First-principles data

Within optB86b-vdW, an antiparallel bilayer of GaSe-type AlTe on InSe midway between AbbA BaaB and AbbA CbbC stacking (sites lettered from the bottom, anions in capitals, strained to a common lattice) (remark: not checked against measurements; sensitive to the choice of valence shells) is found to have an energy relative to AbbA BaaB stacking of 16.30 meV per unit cell and an interlayer spacing between the facing atomic planes of 3.367 Å.
a free-standing (001) film of 6 cation layers cut from polar orthorhombic (Pca21) HfO2 (polar axis c, 1×2 cell, with 2 × (OH⁻ added on the positive face and H⁺ added on the negative face), doped with 2 Dy for Hf and 1 O vacancy per 52 Å² cell, dopants in the middle layers) was studied in PBEsol on r2SCAN+rVV10 geometries (remark: not checked against measurements; the doped film is only metastable), where its solution energy (taking up bixbyite Dy2O3 and giving off monoclinic HfO2) equals -0.176 eV per Dy.
AlMe3 adsorbed on bare Ti(0001) (coverage 0.84 per nm², intact) was studied in vdW-DF2 (remark: at best metastable, as a reacted form is lower in r2SCAN+rVV10), where its shortest bond from adsorbate Al to surface Ti equals 2.75 Å.
Within HSE, ZnPdY in Pnma (r2SCAN structure, axes b < a < c) is found to have a ballistic conductance per area (across the (111) plane) of 0.556 ×10¹⁵ S/m².